Within PBE0@PBE, the (11-20) face of Cd2SSe (P3m1) (8.4 Å film) is found to have an E_vac − E_CBM of 3.67 eV.
Within HSE06, the (11-20) face of InScN2 (R-3m) (11.5 Å film) is found to have an E_vac − E_CBM of 3.24 eV.
Within HSE06@PBE, the (010) face of Al4GaP4As (Cm) (3.9 Å film) is found to have an E_vac − E_CBM of 3.43 eV.
An ultrathin sheet of arsenic triselenide (C2/m) (2 layers) was studied in revPBE+D3(BJ), where its E_vac − E_CBM equals 4.28 eV.